DFT results

## Al3Au2Ca2Mg [Cm]
DFT-r2SCAN results
unscreened plasma energy of free electrons: 4.39 eV
least unscreened plasma energy over polarisations: 3.97 eV
lowest plasmon: 12.54 eV
sunlight absorbed by an opaque piece: 40 %
daylight through a 10 nm film: 23 %
width of hyperbolic range: 0.00 eV

## GeSiTi2 [Amm2]
DFT-HSE06 results
calculated band gap: 0.0 eV

## Ba2Pd2Al [Fdd2]
DFT-r2SCAN results
mean Bader charge (Ba): 1.13 e
mean Bader charge (Pd): -1.50 e
mean Bader charge (Al): 0.73 e

## Al4Cu2Sc5 [Pbam]
DFT-r2SCAN results
net moment: 0.0 μB per atom

## Ge2LaSn [P4/mmm]
DFT-r2SCAN results
electrons per atom (filled shells, Sn 5p): 2.3
band centre from the Fermi level (filled shells, Sn 5p): -2.97 eV
electrons per atom (filled shells, Ge 4s): 1.5
band centre from the Fermi level (filled shells, Ge 4s): -7.97 eV
electrons per atom (filled shells, Ge 4p): 2.4
band centre from the Fermi level (filled shells, Ge 4p): -2.56 eV

## HoN2Y [R-3m]
DFT-r2SCAN results
volume: 14 Å³ per atom

## Tl3La3US8 [R-3m]
r²SCAN+rVV10 results
mean electron mass: 23.00 electron masses

## Nb3PdCu [I4mm]
DFT-r2SCAN results
elastic constant (C11): 255 GPa
elastic constant (C12): 157 GPa
elastic constant (C13): 133 GPa
elastic constant (C33): 294 GPa
elastic constant (C44): 63.1 GPa
elastic constant (C66): 79.5 GPa

## F6MgO2V2 [C2]
r²SCAN+U results
electron density of states mass: 5.5 m_e
effective density of conduction states at 300 K: 3.3e+20 per cm³
distance to the next conduction band of its spin: 0.41 eV
distance to the conduction bottom of the other spin: 0.88 eV
hole mass: 16 m_e
hole density of states mass: 9.8 m_e

## MnRuTaZr [P4mm]
DFT-r2SCAN results
interband ε2 (3 eV): 26
interband ε2 (5 eV): 16

## Na2GePoO6 [P-31c]
DFT-r2SCAN results
volume: 13 Å³ per atom

## BeCoNpP2 [I-4m2]
DFT-r2SCAN results
states at Fermi level with spin-orbit coupling: 0.64 per eV per atom